Computed values

Task: estimate the r²SCAN-D4/SMD//B3LYP-D4 with no outer waters result for the aqueous conversion of [Ba(HO2)(H2O)8]⁺ (capped square antiprismatic, singlet, ligand bound by 1 OH, protonated at coordinated O) to [Ba(H2O2)(OH)(H2O)7]⁺ (capped square antiprismatic, singlet, ligand bound by 1 OH, protonated at O and coordinated O) (balanced by liquid water; ligand, in any protonation state: peroxide) (remark: not checked against measurements).
Answer: standard Gibbs energy change (ΔG°, 25 °C) 1.1 kJ/mol

Task: estimate the LC-ωPBE-D3(BJ)/SMD//B3LYP-D4 with no outer waters result for the aqueous conversion of [Cd(C3H2O4)2(H2O)3]²⁻ (octahedral, singlet, ligand bound by 3 carboxyl O) to [Cd(C3H2O4)2(H2O)]²⁻ (square pyramidal, singlet, ligand bound by 4 carboxyl O) (balanced by liquid water; ligand, in any protonation state: malonate) (remark: not checked against measurements).
Answer: standard Gibbs energy change (ΔG°, 25 °C) -5.0 kJ/mol

Task: estimate the r²SCAN-D4/SMD//B3LYP-D4 with no outer waters result for the aqueous conversion of [Ru(C3H2O4)2(H2O)2]²⁻ (octahedral, singlet, ligand bound by 4 carboxyl O) to [Ru(C3H2O4)2(H2O)3]²⁻ (octahedral, singlet, ligand bound by 3 carboxyl O) (balanced by liquid water; ligand, in any protonation state: malonate) (remark: not checked against measurements).
Answer: standard Gibbs energy change (ΔG°, 25 °C) 14.8 kJ/mol

Q: What does ωB97M-V/SMD//B3LYP-D4 with 12 explicit outer waters and a learned potential's vibrations give for the aqueous conversion of [Bi(H3SiO4)(OH)(H2O)5]⁺ (pentagonal bipyramidal, singlet, ligand bound by 1 O, protonated at O ×3) to [Bi(H3SiO4)(OH)(H2O)4]⁺ (pentagonal pyramidal, singlet, ligand bound by 1 O, protonated at O ×3) (balanced by liquid water; ligand, in any protonation state: silicate) (remark: not checked against measurements; unsure by about 10 kJ/mol)?
A: The standard Gibbs energy change (ΔG°, 25 °C) is 13.0 kJ/mol.

Q: What does LC-ωPBE-D3(BJ)/SMD//B3LYP-D4 with no outer waters give for the aqueous conversion of [SnI(H2O)5]⁺ (pentagonal pyramidal, singlet) to [SnI(H2O)2]⁺ (trigonal pyramidal, singlet) (balancing H2O in the liquid state) (remark: not checked against measurements; a structure keeps a stray imaginary mode)?
A: The standard Gibbs energy change (ΔG°, 25 °C) is -20.6 kJ/mol.

Task: estimate the PBE0-D3(BJ)/SMD//B3LYP-D4 with no outer waters result for the aqueous conversion of [Al(C2H4NO2)(H2O)4]²⁺ (octahedral, singlet, ligand bound by 1 amine N and 1 carboxyl O) to [Al(C2H5NO2)(OH)(H2O)4]²⁺ (octahedral, singlet, ligand bound by 1 carboxyl O, protonated at amine N) (balanced by liquid water; ligand, in any protonation state: glycinate) (remark: not checked against measurements).
Answer: standard Gibbs energy change (ΔG°, 25 °C) 2.8 kJ/mol

Q: What does r²SCAN-D4/SMD//B3LYP-D4 with no outer waters give for the aqueous conversion of [Bi(NH3)3(H2O)5]³⁺ (distorted dodecahedral, singlet) to [Bi(NH3)3(H2O)3]³⁺ (octahedral, singlet) (balanced by liquid water) (remark: not checked against measurements)?
A: The standard Gibbs energy change (ΔG°, 25 °C) is -3.0 kJ/mol.

Q: What does r²SCAN-D4/SMD//B3LYP-D4 with no outer waters give for the aqueous conversion of [Ce(CH4N2O)(H2O)7]³⁺ (dodecahedral, doublet, ligand bound by 1 carbonyl O) to [Ce(CH4N2O)(H2O)6]³⁺ (capped trigonal prismatic, doublet, ligand bound by 1 carbonyl O) (balanced by liquid water; ligand, in any protonation state: urea) (remark: not checked against measurements; Ce's f orbital was held fixed, which can move it by several kJ/mol)?
A: The standard Gibbs energy change (ΔG°, 25 °C) is 12.9 kJ/mol.

Task: estimate the ωB97M-V/SMD//B3LYP-D4 with no outer waters result for the aqueous conversion of [Hf(HPO4)(OH)(H2O)4]⁺ (pentagonal bipyramidal, singlet, ligand bound by 2 phosphoryl O, protonated at phosphoryl O) to [Hf(H2PO4)(OH)2(H2O)4]⁺ (pentagonal bipyramidal, singlet, ligand bound by 1 phosphoryl O, protonated at phosphoryl O ×2) (balanced by liquid water; ligand, in any protonation state: phosphate) (remark: not checked against measurements).
Answer: standard Gibbs energy change (ΔG°, 25 °C) 14.6 kJ/mol

Task: estimate the LC-ωPBE-D3(BJ)/SMD//B3LYP-D4 with no outer waters result for the aqueous conversion of [Ru(H2PO4)2(OH)(H2O)3] (octahedral, doublet, ligand bound by 2 phosphoryl O, protonated at phosphoryl O ×4) to [Ru(HPO4)(H2PO4)(H2O)4] (octahedral, doublet, ligand bound by 2 phosphoryl O, protonated at phosphoryl O ×3) (balanced by liquid water; ligand, in any protonation state: phosphate) (remark: not checked against measurements).
Answer: standard Gibbs energy change (ΔG°, 25 °C) 7.6 kJ/mol

Task: estimate the r²SCAN-D4/SMD//B3LYP-D4 with no outer waters result for the aqueous conversion of [WO3(C2H4NO2)2]²⁻ (distorted octahedral, singlet, ligand bound by 2 amine N and 1 carboxyl O) to [WO2(C2H4NO2)2(OH)2]²⁻ (octahedral, singlet, ligand bound by 2 amine N) (balanced by liquid water; ligand, in any protonation state: glycinate) (remark: not checked against measurements).
Answer: standard Gibbs energy change (ΔG°, 25 °C) 27.3 kJ/mol

Q: What does r²SCAN-D4/SMD//B3LYP-D4 with no outer waters give for the aqueous conversion of [Ca(NO3)(OH)(H2O)5] (distorted pentagonal bipyramidal, singlet, ligand bound by 1 O) to [Ca(NO3)(OH)(H2O)4] (capped trigonal prismatic, singlet, ligand bound by 2 O) (balanced by liquid water; ligand, in any protonation state: nitrate) (remark: not checked against measurements)?
A: The standard Gibbs energy change (ΔG°, 25 °C) is 1.8 kJ/mol.

Task: estimate the r²SCAN-D4/SMD//B3LYP-D4 with no outer waters result for the aqueous conversion of [NbO(C3H2O4)(C3H3O4)(H2O)2] (distorted pentagonal bipyramidal, singlet, ligand bound by 4 carboxyl O, protonated at carboxyl O) to [NbO(C3H3O4)(C3H4O4)(OH)2] (octahedral, singlet, ligand bound by 3 carboxyl O, protonated at carboxyl O ×3) (balanced by liquid water; ligand, in any protonation state: malonate) (remark: not checked against measurements).
Answer: standard Gibbs energy change (ΔG°, 25 °C) 4.3 kJ/mol

Task: estimate the ωB97M-V/SMD//B3LYP-D4 with no outer waters result for the aqueous conversion of [Hf(C3H6NO3)(OH)3(H2O)] (distorted octahedral, singlet, ligand bound by 1 alcohol O and 1 carboxyl O, protonated at amine N) to [Hf(C3H7NO3)(OH)4(H2O)] (octahedral, singlet, ligand bound by 1 carboxyl O, protonated at alcohol O and amine N) (balanced by liquid water; ligand, in any protonation state: L-serinate) (remark: not checked against measurements).
Answer: standard Gibbs energy change (ΔG°, 25 °C) 11.5 kJ/mol

Q: What does r²SCAN-D4/SMD//B3LYP-D4 with no outer waters give for the aqueous conversion of [Ni(C6H18N4)(H2O)2]²⁺ (octahedral, triplet, ligand bound by 4 amine N) to [Ni(C6H18N4)]²⁺ (square planar, singlet, ligand bound by 4 amine N) (balanced by liquid water; ligand, in any protonation state: triethylenetetramine) (remark: not checked against measurements)?
A: The standard Gibbs energy change (ΔG°, 25 °C) is 9.5 kJ/mol.

Q: What does ωB97M-V/SMD//B3LYP-D4 with 12 explicit outer waters and a learned potential's vibrations give for the aqueous conversion of [Cd(C2O4)(OH)(H2O)3]⁻ (octahedral, singlet, ligand bound by 2 carboxyl O) to [Cd(C2O4)(OH)(H2O)2]⁻ (square pyramidal, singlet, ligand bound by 2 carboxyl O) (balanced by liquid water; ligand, in any protonation state: oxalate) (remark: not checked against measurements; unsure by about 10 kJ/mol)?
A: The standard Gibbs energy change (ΔG°, 25 °C) is 17.0 kJ/mol.

Q: What does r²SCAN-D4/SMD//B3LYP-D4 with no outer waters give for the aqueous conversion of [NiCl(H2O)5]²⁺ (octahedral, doublet) to [NiCl(H2O)5]²⁺ (octahedral, quartet) (remark: not checked against measurements; spin-contaminated)?
A: The standard Gibbs energy change (ΔG°, 25 °C) is 28.0 kJ/mol.

Task: estimate the ωB97M-V/SMD//B3LYP-D4 with no outer waters result for the aqueous conversion of [RuO2(C6H6O7)(H2O)] (trigonal bipyramidal, triplet, ligand bound by 1 alcohol O and 1 carboxyl O, protonated at carboxyl O ×2) to [RuO(C6H6O7)(OH)2(H2O)] (octahedral, singlet, ligand bound by 1 alcohol O and 1 carboxyl O, protonated at carboxyl O ×2) (balanced by liquid water; ligand, in any protonation state: citrate) (remark: not checked against measurements).
Answer: standard Gibbs energy change (ΔG°, 25 °C) 18.6 kJ/mol

Q: What does ωB97M-V/SMD//B3LYP-D4 with 12 explicit outer waters and a learned potential's vibrations give for the aqueous conversion of [Mn(C4H3O6)(H2O)3]⁻ (octahedral, sextet, ligand bound by 1 alcohol O and 2 carboxyl O, protonated at alcohol O) to [Mn(C4H4O6)(OH)(H2O)3]⁻ (octahedral, sextet, ligand bound by 2 carboxyl O, protonated at alcohol O ×2) (balanced by liquid water; ligand, in any protonation state: L-tartrate) (remark: not checked against measurements; unsure by about 10 kJ/mol)?
A: The standard Gibbs energy change (ΔG°, 25 °C) is 17.0 kJ/mol.

Q: What does LC-ωPBE-D3(BJ)/SMD//B3LYP-D4 with no outer waters give for the aqueous conversion of [Ta(C5H9NO2)(OH)5] (octahedral, singlet, ligand bound by 1 carboxyl O, protonated at amine N) to [TaO(C5H9NO2)(OH)3(H2O)] (octahedral, singlet, ligand bound by 1 carboxyl O, protonated at amine N) (balanced by liquid water; ligand, in any protonation state: L-prolinate) (remark: not checked against measurements)?
A: The standard Gibbs energy change (ΔG°, 25 °C) is 2.2 kJ/mol.

Task: estimate the PBE0-D3(BJ)/SMD//B3LYP-D4 with no outer waters result for the aqueous conversion of [Ce(C3H2O4)(OH)(H2O)4]⁺ (distorted pentagonal bipyramidal, singlet, ligand bound by 2 carboxyl O) to [CeO(C3H3O4)(H2O)5]⁺ (pentagonal bipyramidal, singlet, ligand bound by 1 carboxyl O, protonated at carboxyl O) (balanced by liquid water; ligand, in any protonation state: malonate) (remark: not checked against measurements).
Answer: standard Gibbs energy change (ΔG°, 25 °C) 14.6 kJ/mol

Q: What does r²SCAN-D4/SMD//B3LYP-D4 with no outer waters give for the aqueous conversion of [Ca(C2H7O7P2)(H2O)5]⁺ (distorted pentagonal bipyramidal, singlet, ligand bound by 2 phosphoryl O, protonated at alcohol O and phosphoryl O ×3) to [Ca(C2H7O7P2)(H2O)4]⁺ (octahedral, singlet, ligand bound by 2 phosphoryl O, protonated at alcohol O and phosphoryl O ×3) (balanced by liquid water; ligand, in any protonation state: 1-hydroxyethane-1,1-diphosphonate) (remark: not checked against measurements)?
A: The standard Gibbs energy change (ΔG°, 25 °C) is 11.0 kJ/mol.

Task: estimate the PBE0-D3(BJ)/SMD//B3LYP-D4 with no outer waters result for the aqueous conversion of [In(C5H7O2)2(H2O)2]⁺ (octahedral, singlet, ligand bound by 4 carbonyl O) to [In(C5H7O2)2(H2O)3]⁺ (capped trigonal prismatic, singlet, ligand bound by 4 carbonyl O) (balanced by liquid water; ligand, in any protonation state: acetylacetonate) (remark: not checked against measurements).
Answer: standard Gibbs energy change (ΔG°, 25 °C) 25.4 kJ/mol

Q: What does ωB97M-V/SMD//B3LYP-D4 with 12 explicit outer waters and a learned potential's vibrations give for the aqueous conversion of [VO(C6H6O7)(OH)(H2O)] (octahedral, singlet, ligand bound by 1 alcohol O and 2 carboxyl O, protonated at carboxyl O ×2) to [VO(C6H7O7)(OH)2] (octahedral, singlet, ligand bound by 1 alcohol OH and 2 carboxyl O, protonated at carboxyl O ×2 and coordinated alcohol O) (balanced by liquid water; ligand, in any protonation state: citrate) (remark: not checked against measurements; unsure by about 10 kJ/mol)?
A: The standard Gibbs energy change (ΔG°, 25 °C) is 8.0 kJ/mol.